We ran r2SCAN on the H_i defect in aluminum (Al) [Fm-3m, cubic] (lowest-energy site, H coordinated by 4 Al) and found that its shortest H-Al distance is 1.85 Å and its distance of H from the nearest ideal Al site is 1.73 Å.